| Compound | Space group | Theory | Result |
|---|---|---|---|
| monoclinic LiAl2Se3I | Cm | HSE | calculated smallest direct gap 3.35 eV |
| IrI2F2 | Cmmm | r2SCAN, for the best-conducting or the mean polarisation | photon energy at which the interband ε_2 reaches 1 for the best-conducting or the mean polarization 1.25 eV; energy of the first plasmon for the polarisation of highest conductivity or averaged over polarisations 2.90 eV |
| orthorhombic NOCl | Pnma | HSE06+D3 | calculated smallest direct gap 3.53 eV; density 1.69 g/cm³; formation energy ΔE_cp relative to the most competing phases 174 meV atom⁻¹ |
| orthorhombic K2NiSe2 | Immm | r2SCAN+rVV10 | pressure coefficient of the mean refractive index 9.76 10⁻³ per GPa; highest photoelastic stress coefficient 44.8 per TPa; max. AOFM for longitudinal acoustic waves 37.64 10⁻¹⁵ s³/kg; maximum Brillouin figure of merit n⁷p²/(ρv) 1287.1 10⁻⁹ m² s/kg |
| SrLaO2 | P4/nmm | r²SCAN | density 6.28 g/cm³; formation energy ΔE_cp relative to the most competing phases 44 meV atom⁻¹; E_coh 5.85 eV atom⁻¹; DOS at the Fermi level 0.19 per eV per atom |
| orthorhombic SrP | Immm | r²SCAN | density 3.27 g/cm³; formation energy ΔE_cp relative to the most competing phases 64 meV atom⁻¹; E_coh 3.78 eV atom⁻¹ |
| orthorhombic SrMg2Cd | Cmcm | r²SCAN | solar absorptance α_s (flat surface) 30 %; localised surface plasmon Q factor (−ε_1/ε_2) for 300 nm light 1.26; R(300 nm) 59 %; light transmittance τ_v of a layer of thickness 10 nm under daylight illumination 23 % |
| rhombohedral SrHfAs2 | R-3m | HSE | V/N 25 Å3/atom |
| monoclinic CaZn4O5 | Cm | r²SCAN | V/N 13 Å3/atom |
| orthorhombic YSc2Se3I3 | Pmmn | r2SCAN+rVV10 | mean in-plane effective mass of holes m_h* 0.48 m0 |
| orthorhombic TlZnMoO4(OH) | Pna2_1 | r2SCAN+rVV10 | total magnetic moment per atom 0.0 Bohr magnetons per atom |
| orthorhombic As2O | Pmmn | r²SCAN | V/N 23 Å3/atom |